Computed values

the 180° domain wall on (010) in polar orthorhombic (Pca21) Hf0.5Zr0.5O2, with the tetragonal pattern reversed and the polar layers in register, which is locally Pbca, cations ordered in planes that alternate along c, at +2% biaxial strain across the polar axis by DFT-PBEsol (remark: not checked against measurements) -> domain wall energy per unit area 18.3 mJ/m², domain-wall propagation barrier for one step of the whole wall, O crossing the cation plane 225.8 mJ/m², wall polarization change ΔP, with oxygen crossing the cation layer 139.7 μC/cm²
bare m-ZrO2(-111) surface, ordered monolayer of the phosphonic acid C2H7O3P (R-PO(OH)2 → RPO3H* + H*, R = ethyl, H* on a surface anion), 2.25 molecules/nm², 1 per cell by BEEF-vdW on rev-vdW-DF2 geometries (remark: not checked against measurements; protons moved, so the layer isn't quite the equation's product) -> reaction energy per molecule relative to the uncoated surface and gas-phase molecules (negative = favorable) -2.89 eV
interstitial B at the coincidence interface of C54 TiSi2(001) with Si-terminated 3C-SiC(111), area per solute 0.59 nm², commensurate at 3:7 surface cells, twist angle of 10.7°, in-plane strains of 1.6% and 1% in SiC, lattice axes labelled a < b < c by DFT (r2SCAN) (remark: not checked against measurements; an idealized interface, with no sites tried inside the SiC; a lower, rearranged form isn't counted; includes a transfer of charge that parted faces wouldn't have) -> bulk-to-free-surface segregation energy of an interstitial solute, bulk TiSi2 to SiC fracture surface (negative ⇒ segregation favoured) -1.20 eV
amorphous mixed oxide of indium, gallium and zinc in the atomic proportions 1:1:2, In atom (bonded to 5 O at 2.05 to 2.26 Å), quenched sample no. 2, free of defects by HSE06 on r²SCAN geometries (remark: such values missed their lab check, which had only other elements; a learned potential made the glass) -> nuclear quadrupole interaction constant C_Q(¹¹⁵In) 128 MHz
Si30C10O55H30 supercell representing OSG (SiCOH) with 1 terminal methyl per 3 Si, reaction Si-O + H2 → Si-H + H-O of one molecule with one Si-O bond, avg. over 3 typical bond sites by rev-vdW-DF2 on r²SCAN+rVV10 geometries (remark: the same calculation in r2SCAN+rVV10 missed its lab check on reaction energies; the glass is a bond-switching model) -> ΔrE relative to the infinitely separated molecule and glass, negative if exoergic 1.31 eV
the gas-phase reaction Co(acac)3 + HF → CoF(acac)2 + Hacac, acac: acetylacetonato by ωB97M-V//PBE0-D3(BJ) (remark: not checked against measurements; the products need a change of spin; the barrier from the reactants' complex may be much higher) -> Δ‡H (one step, 298 K, from separated reactants) 105.2 kJ mol⁻¹, Δ‡G (one step, 298 K, 1 bar, from separated reactants) 140 kJ mol⁻¹, Δ‡G (one step, 500 K, 1 bar, from separated reactants) 165 kJ mol⁻¹, Δ‡G (one step, 700 K, 1 bar, from separated reactants) 190 kJ mol⁻¹
amorphous HfO2 surface with an OH density of 6.7 nm⁻², reaction O-H* + Hf(OtBu)4 → O-Hf(OtBu)3* + tBuOH (Hf(OtBu)4 = tetrakis(tert-butoxo)hafnium) at a full inhibitor layer of acetic acid (bound by AcOH + OH* → C2H3O2* + H2O; 6.7 per nm²), less one molecule per cell,, A = 1.19 nm² per cell by HSE06-D3(BJ)//r²SCAN+rVV10 (remark: not checked against measurements; a higher saddle may lie on the way; a surface atom is drawn up, over an unknown barrier; an unconfirmed saddle; one patch of a glass that a learned potential made) -> ETS − E(separated reactants) 0.29 eV, increase in TS energy caused by the inhibitor, relative to the uninhibited surface, each at its best site 2.42 eV
amorphous In-Zn oxide (In:Zn = 2:1), O atom (bonded to 3 In and 1 Zn; 3.61 Å from the defect) at interstitial H (charge -1; as H on metal; nearest metals Zn at 1.6 Å, In at 2.1 Å, In at 3.1 Å, In at 3.6 Å and Zn at 3.6 Å) by DFT (r2SCAN) (remark: such values missed their lab check; a learned potential made the glass; usually not the lowest form at this charge) -> ¹⁷O quadrupolar coupling constant C_Q 3.50 MHz, EFG asymmetry parameter η 0.55